First-principles data

| compound | case | theory | remark | log10(r$_{net}$ / s⁻¹) per site at 150 °C, competing reactions neglected | log10(r$_{net}$ / s⁻¹) per site at 250 °C, competing reactions neglected | log10(r$_{net}$ / s⁻¹) per site at 350 °C, competing reactions neglected |
|---|---|---|---|---|---|---|
| amorphous HfO$_2$ with 6.7 OH per 100 Å² of surface | reaction HfCl4 → HfCl3* + Cl* at a full inhibitor layer of butyltrihydroxysilane (bound by Si(nBu)(OH)3 + OH* → SiC4H11O3* + H2O; 4.2 per nm²), less one molecule per cell,, in-plane cell area 1.19 nm², pressure of the gas 10 Pa | transition-state theory on HSE06-D3(BJ)//r²SCAN+rVV10 | not checked against measurements; from a constrained structure, not a true saddle; one patch of a glass that a learned potential made; other bonds change too; the inhibitors move aside, over an unknown barrier; the product can fall back, so it assumes a further step that takes 1 s; the reference layer relaxed to a lower form; the top may be a constrained point on the way into the layer; with estimated vibrations | -2.1 | -1.7 | -1.5 |